Simulation summary

| Compound | Symmetry | Functional | Remark | Energy of mixing from CdO and BaO in the Fm-3m structure [meV/atom] |
|---|---|---|---|---|
| Ba3CdO4 | Pm-3m | DFT (PBEsol) | doubtful: the cell and its end members may not have kept one structure | 110.6 |